Task: estimate the GGA-PBE result for Bi2 Fe1 O6 Sn1 in Cm (remark: not the ground state).
Answer: net magnetic moment μ 0.40 μB/atom

Task: estimate the WC result for MnNi2 in I4/mmm.
Answer: net magnetic moment μ 1.44 μB/atom

Task: estimate the r²SCAN result for FeCoNi2 in F-43m.
Answer: net magnetic moment μ 1.53 μB/atom

Task: estimate the GGA-PBE result for Co1 Cu3 Sn4 in P3m1 (with the lattice vectors of CoCu3In4).
Answer: net magnetic moment μ 0.14 μB/atom